| Crystal | Symmetry | Case | Theory | Remark | Result |
|---|---|---|---|---|---|
| PaPt3 | P63/mmc | (0001) surface, 10.1 Å film | r2SCAN+SOC | - | N(E) within ~0.2 eV of E_F 0.671 states/eV per atom |
| 1T-vanadium ditelluride | P-3m1, #164 | two-dimensional (2D) nanosheet, 2 layers | vdW-DF-C09 | - | N(E) within ~0.2 eV of E_F 0.778 states/eV per atom; spin polarization near the Fermi level 44.49 %; maximum site-projected spin moment 1.128 μ_B |
| selenium (Se) | Pbam, #55 | (1 1 0) slab, 14.5 Å film | r2SCAN+D4 | doubtful | N(E) within ~0.2 eV of E_F 0.427 states/eV per atom |
| CdHf | - | slab cut parallel to the (110) plane, about 9 Å thick ({100} on the underlying cubic axes), with Tl for the outermost Cd | PBE | - | N(E) within ~0.2 eV of E_F 0.917 states/eV per atom |
| AlZr₃(1 1 1) surface | Pm-3m, #221 | 7.6 Å film | WC | - | N(E) within ~0.2 eV of E_F 1.796 states/eV per atom |
| NiPtSi₂(0 1 0) surface | Pmn2₁, #31 | 16.2 Å film | LDA | - | N(E) within ~0.2 eV of E_F 0.407 states/eV per atom |
| ordered W₀.₅Mo₀.₅(0 1 0) surface | Cmmm, #65 | 4.4 Å film | PBEsol | - | N(E) within ~0.2 eV of E_F 1.049 states/eV per atom |
| HfTiS2Se2 | P2/m | sheet, 2 layers | PBE+D3(BJ) | - | N(E) within ~0.2 eV of E_F 0.118 states/eV per atom |
| MoWVSi₆(1 0 0) surface | Fmm2, #42 | 6.8 Å film | r2SCAN+SOC | - | N(E) within ~0.2 eV of E_F 0.831 states/eV per atom |
| Ti₂CN(1 1 0) surface | P4/mmm, #123 | 4.2 Å film | LDA | - | N(E) within ~0.2 eV of E_F 0.365 states/eV per atom |
| B2 RuSc(1 1 0) surface | - | 13.6 Å film | LDA | - | N(E) within ~0.2 eV of E_F 0.877 states/eV per atom |
| rock-salt hafnium nitride(0 0 1) surface | - | 15.9 Å film | optB88-vdW | - | N(E) within ~0.2 eV of E_F 0.317 states/eV per atom |
| NiAs-type chromium antimonide(10-10) surface | - | 6.8 Å film | PBE | - | N(E) within ~0.2 eV of E_F 0.443 states/eV per atom; spin polarization near the Fermi level 65.87 %; maximum site-projected spin moment 3.497 μ_B |
| AlB2-type MgB2 | P6/mmm | - | r²SCAN | - | N(E) within ~0.2 eV of E_F 0.219 states/eV per atom; ⟨v_F⟩ 8.731 10⁵ m/s |
| ordered Zr₀.₅Ti₀.₅Si(0 1 0) surface | Pmc2₁, #26 | 15.4 Å film | BLYP | - | N(E) within ~0.2 eV of E_F 0.625 states/eV per atom |
| rutile VO2 | P42/mnm | (100) surface, 13.6 Å film | PBE | - | N(E) within ~0.2 eV of E_F 0.705 states/eV per atom |
| lithium iron(III) oxide (LiFeO₂) | I4₁/amd, #141 | (0 0 1) slab, 8.1 Å film | PBEsol | - | N(E) within ~0.2 eV of E_F 0.456 states/eV per atom; spin polarization near the Fermi level -41.93 %; maximum site-projected spin moment 3.456 μ_B |
| NiAs-type CuSn(10-10) surface | - | 14.3 Å film | LDA | doubtful | N(E) within ~0.2 eV of E_F 0.352 states/eV per atom |
| Zn₂CuNi(1 1 0) surface | Pmmm, #47 | 6.3 Å film | vdW-DF-C09 | - | N(E) within ~0.2 eV of E_F 0.455 states/eV per atom |
| PtSn4 | Ccce | (110) surface, 11.2 Å film | r²SCAN | - | N(E) within ~0.2 eV of E_F 0.415 states/eV per atom |
| CuSi₂P₃(11-20) surface | P3m1, #156 | 5.6 Å film | PBE+D4 | - | N(E) within ~0.2 eV of E_F 0.458 states/eV per atom |
| CoNi2Si6 | Immm | - | r²SCAN | - | N(E) within ~0.2 eV of E_F 0.118 states/eV per atom |
| B2 ruthenium monosilicide | - | - | PBEsol | - | N(E) within ~0.2 eV of E_F 0.116 states/eV per atom |
| HfSTe | P3m1 | sheet, 3 layers | rSCAN | - | N(E) within ~0.2 eV of E_F 0.154 states/eV per atom |
| Sr2Pb3 | P4/mbm | (100) surface, 16.9 Å film | PBE | - | N(E) within ~0.2 eV of E_F 0.587 states/eV per atom |
| NiCoSi₂(0 0 1) surface | P2₁, #4 | 4.4 Å film | vdW-DF2 | - | N(E) within ~0.2 eV of E_F 0.520 states/eV per atom |
| Janus PtSSe | P3m1, #156 | two-dimensional (2D) nanosheet, 3 layers | PBEsol | doubtful | N(E) within ~0.2 eV of E_F 0.158 states/eV per atom |
| Ge₂SiC | Cm, #8 | - | PBEsol | doubtful | N(E) within ~0.2 eV of E_F 0.320 states/eV per atom |
| hcp yttrium(0001) surface | P6₃/mmc, #194 | 8.4 Å film | LDA | - | N(E) within ~0.2 eV of E_F 2.059 states/eV per atom |
| Au | Fm-3m | (001) surface, 12.4 Å film | r²SCAN | - | N(E) within ~0.2 eV of E_F 0.252 states/eV per atom |
| Al₃Ag(0 1 0) surface | C2/m, #12 | 7.4 Å film | PW91 | - | N(E) within ~0.2 eV of E_F 0.420 states/eV per atom |
| NiHfSi₂ | Pmn2₁, #31 | - | PBEsol | - | N(E) within ~0.2 eV of E_F 0.280 states/eV per atom |